First-principles data

[rev-vdW-DF2] CH2CHCH(CH2)O_ads on molybdenum (110): q_ads (Bader) = -1.61 e, adsorption-induced work function change at a coverage of one adsorbate per 1.12 nm² = -0.66 eV, highest-frequency harmonic mode of the adsorbate = 2972 cm-1